| Formula | Symmetry | System | Method | Average Fermi velocity [×10⁵ m/s] |
|---|---|---|---|---|
| YIr4B4 | P42/n | r2SCAN structure | LAK | 3.81 |
| hexagonal CaPd5 intermetallic | P6/mmm | crystal structure from r2SCAN | r2SCAN meta-GGA | 4.86 |
| tetragonal ZrNi2Si2 (zirconium nickel silicide) | I4/mmm | crystal structure from r2SCAN | GGA-PBEsol | 5.34 |
| orthorhombic LaRh intermetallic | Cmcm | r2SCAN-optimized geometry with lattice parameters a < c < b | LAK | 5.47 |
| tetragonal Zr3Te (zirconium telluride) | I-4 | crystal structure from r2SCAN | HSE06 hybrid DFT | 2.13 |
| sudburyite (PdSb) | - | crystal structure from r2SCAN | r2SCAN meta-GGA | 9.82 |
| Zr6CuBi2 | P-62m | r2SCAN structure | LAK | 3.20 |
| tetragonal Sr4In2N (strontium indium nitride) | I4_1/amd | crystal structure from r2SCAN | LAK | 3.69 |
| YCu4Al8 | I4/mmm | r2SCAN structure | LAK | 7.20 |
| tetragonal Zr2Ni2Sn intermetallic | P4/mbm | crystal structure from r2SCAN | r2SCAN with spin–orbit coupling | 4.58 |
| CsCl-type MgHg | - | crystal structure from r2SCAN | HSE06 hybrid DFT | 17.0 |
| rock-salt ScAs | Fm-3m | r2SCAN structure | r2SCAN meta-GGA | 7.22 |